First-principles data

At the r2SCAN level, CsCl-structured NiAl(110) with 1 Cl adatom/cell (lateral cell area of 93 Å²) (remark: not checked against measurements) shows a fraction of reflected electrons with conserved in-plane wavevector of 0.76 and an interband reflection fraction for electrons of 0.08.
At the LAK on r2SCAN geometries level, an In atom (bonded to 6 O; 3.70 Å from the defect) at interstitial H (charge -1; as H on metal; nearest metals Zn at 1.7 Å, Zn at 1.8 Å, Ga at 2.2 Å, Zn at 2.9 Å and Zn at 3.1 Å) in a-InGaZnO (In:Ga:Zn = 1:1:2) (remark: such values missed their lab check, which had only other elements; a learned potential made the glass; usually not the lowest form at this charge; includes a lasting rearrangement of the glass) shows a ¹¹⁵In quadrupolar coupling constant C_Q of 351 MHz.
At the r2SCAN+rVV10 level, rutile-type TiO2 with 2 substitutional Al on the Ti sublattice and 1 vacancy on the O sublattice per 8-formula-unit cell (lowest arrangement found, (110) film strained 50% of the way to the lattice of RuO2, space group Cm) (remark: not checked against measurements) shows a strain energy referenced to the fully relaxed, stress-free cell of 19.8 meV per formula unit, a mean in-plane stress (positive for tension) of 4.2 GPa, a basal-parameter misfit strain imposed on the film plane (+ tensile, − compressive) of -0.75 % and a c-parameter misfit strain imposed on the film plane (+ tensile, − compressive) of 2.58 %.
According to r2SCAN, the Σ5 (310)[001] symmetric tilt grain boundary in CsCl-type RuAl (remark: not checked against measurements) has a work of separation into two free surfaces of 3.66 J/m².
At the RPBE//r2SCAN+rVV10 level, the etch step (*Si)2(*SiF)GeF → the surface without it + GeF2(g) (GeF2 leaving, with its neighbour's F; Ge in place of the reacting Si atom) on Si(100)-(2×1) surface with every surface dimer terminated by one F per atom (surface unit cell of 1.18 nm²) (remark: r2SCAN+rVV10 missed its lab check on desorption; for the first to leave a perfect terrace) shows a reaction energy including product desorption of 3.54 eV and an E_des of the gaseous product of 0.01 eV.
According to r2SCAN-D4//ωB97X-D3(BJ), the gas-phase dissociation BCl2(OEt) → BCl2 + OEt (remark: not checked against measurements; a structure keeps a stray imaginary mode) has a ΔE_diss(0 K) of 5.43 eV.
At the RPBE on rescaled r2SCAN geometries level, mode I cleavage on (111) in niobium carbide (NbC) (Fm-3m, No. 225) (complementary C- and Nb-terminated surfaces, initial interplanar distance 1.29 Å at the cleavage plane) (remark: not checked against measurements) shows a relaxed work of separation W_sep in the 1×1 surface cell (both surfaces combined) of 7.51 J/m², an unrelaxed work of separation (both surfaces combined) of 8.72 J/m² and an ideal cleavage strength (rigid separation, estimated at the opening where the r2SCAN stress peaks) of 59.7 GPa.
According to r2SCAN+rVV10, CF on bare CoSi2(111) terminated by a Si-Co-Si trilayer (adsorbed without dissociation, 0.91/nm²) (remark: at best metastable, as a reacted form is lower in r2SCAN+rVV10; a bond of the surface opens) has a shortest bond length between an C atom of the adsorbate and an Si atom of the surface of 1.99 Å and a largest Δd(C-F) on adsorption of 0.119 Å.
According to PBE0-D3(BJ), gaseous NbF5(C2H4) has a shortest center-to-ligand Nb-F distance of 1.826 Å, an upper end of the range of central Nb to ligand F distances of 1.858 Å, a coordination bond length Nb-C, central atom to ligand of 2.906 Å, a q(Nb) of the central atom, IAO of 2.17 e and a QTAIM atomic charge q(Nb) at the central atom of 3.10 e.
At the r2SCAN+rVV10 level, Ga(NMe2)3 adsorbed on bare wurtzite ZnO(10-10) (adsorbed without dissociation, 0.75/nm²) shows a net charge of the adsorbed species by Bader partitioning of 0.16 e and a vacuum energy level shift on adsorption of -0.88 eV.
According to HSE06, an Al-for-In substitution adjacent to a C-for-O substitution in bixbyite In2O3 (Ia-3, No. 206) (lowest formation energy configuration for each q) (remark: not checked against measurements) has a shift of the defect formation energy on -1.5% hydrostatic volume change, q = +4, Fermi level pinned at the valence band maximum of 240 meV, a shift of the defect formation energy on +1.5% hydrostatic volume change, q = +4, Fermi level pinned at the valence band maximum of -247 meV, a change in defect formation energy at -2% biaxial strain in the (001) plane, most favorable orientation, charge state +4, Fermi level at the VBM of 180 meV, a change in defect formation energy at +2% biaxial strain in the (001) plane, most favorable orientation, charge state +4, Fermi level at the VBM of -381 meV, a strain-induced shift in formation energy for the lowest-energy defect orientation, uniaxial stress along [110], -1% strain, q = +4, E_F = E_VBM of -15 meV and a strain-induced shift in formation energy for the lowest-energy defect orientation, uniaxial stress along [110], +1% strain, q = +4, E_F = E_VBM of -103 meV.
According to rev-vdW-DF2, scission of surface-bound RuCl2(CO)2 into surface-bound RuCl2(CO) and CO on Ru(0001) predosed with O to 9.8 atoms/nm² (1.02 nm² surface supercell) (remark: this method missed its lab check on clean surfaces' barriers; the barrier may be too high, as the path starts above the reactants' lowest state) has a transition-state energy relative to the adsorbed reactant of 0.98 eV and a transition-state energy relative to that on the clean surface, both referenced to the gas phase of 2.95 eV.
At the HSE06 ΔSCF on r2SCAN+rVV10 geometries level, an N atom (in C6H19AlN3; bonded to 2 C and Al) of reacted Al(NMe2)3 (turned into C6H19AlN3 (with H from the slab, on O)) on (101)-oriented α-cristobalite SiO2 with a single-silanol surface concentration of 4.9 × 10¹⁴ cm⁻² (θ = 0.61 nm⁻²) (remark: not checked against measurements; other products may be lower) shows a ΔE_B(N 1s) relative to N bonded to 2 C and Al in Al(NMe2)3(g) of -0.17 eV.
At the transition-state theory on HSE06-D3(BJ)//r2SCAN+rVV10 level, the reaction Ru(EtCp)2 → Ru(EtCp)* + EtCp* (Ru(EtCp)2 = bis(ethylcyclopentadienyl)ruthenium) on wurtzite CoO(0001) with 5.7 bridging OH per nm² (a model of native cobalt oxide) (at a gas pressure of 10 Pa, in a 1.40 nm² simulation cell) (remark: r2SCAN+rVV10 missed its lab check on sticking probabilities; a lower path may exist; the saddle covers only part of the step; with estimated vibrations) shows a log10 of the surface reaction rate constant relative to the adsorbed state, k in s⁻¹, T = 250 °C of -11.5.
According to rev-vdW-DF2 on r2SCAN+rVV10 geometries, one Cu atom on free-standing monolayer 1H-MoSe2 with O in place of one Se of the upper face (remark: the same calculation in r2SCAN+rVV10 missed its lab check; the path crosses beside the opening) has an energy at the top of the pass-through barrier, relative to the atom far from the sheet of 0.71 eV and a relative energy of the pass-through transition state (zero: adatom on pristine sheet) of 1.93 eV.
According to RPBE, Pt2 cluster on Ta(110) (most stable configuration found, no reaction with the surface) (remark: the same calculation in r2SCAN+rVV10 missed its lab check) has an energy gain per atom on clustering of isolated adatoms (positive if clustering is favourable) of -0.09 eV, an energy required to detach a single atom from the cluster onto the bare surface as an isolated adatom of -0.18 eV, a formation energy per atom relative to the bulk metal of -1.60 eV and an average binding energy per atom of the supported cluster, free-atom reference (positive = bound) of 6.43 eV.